{"compound": "indium replacing one titanium atom 4.2 Å below the silicon-terminated (021) face of C49-TiSi₂", "system": "axes a < c < b", "method": "rev-vdW-DF2", "remark": "the real surface would probably be partly covered by its own adatoms", "h_In above the clean-surface top atomic plane [Å]": -3.98, "In displacement from the ideal lattice site [Å]": 0.20, "closest indium–silicon contact distance [Å]": 2.65, "closest indium–titanium contact distance [Å]": 3.13, "Bader effective charge of In [e]": 0.50, "Δr_max (host atoms) [Å]": 0.22}
{"compound": "Si/Ti-terminated Ti₅Si₃(0001) with one Ti atom 5.1 Å below the surface replaced by In", "method": "rev-vdW-DF2", "h_In above the clean-surface top atomic plane [Å]": -5.09, "In displacement from the ideal lattice site [Å]": 0.18, "closest indium–silicon contact distance [Å]": 2.68, "closest indium–titanium contact distance [Å]": 3.01, "Bader effective charge of In [e]": -0.18, "Δr_max (host atoms) [Å]": 0.28}